crystal; space group; method; result
Cs2U2TiS6 (cesium uranium titanium sulfide); C2/m; r²SCAN+rVV10; "mean Bader basin volume V_Bader of Cs 36.6 Å3; mean Bader basin volume V_Bader of U 20.1 Å3; mean Bader basin volume V_Bader of Ti 10.6 Å3; mean Bader basin volume V_Bader of S 30.8 Å3"
C6H8K2O8; P21/c; r²SCAN+rVV10; "mean Bader basin volume V_Bader of K 19.2 Å3; mean Bader basin volume V_Bader of H 3.7 Å3; mean Bader basin volume V_Bader of C 5.4 Å3; mean Bader basin volume V_Bader of O 15.5 Å3"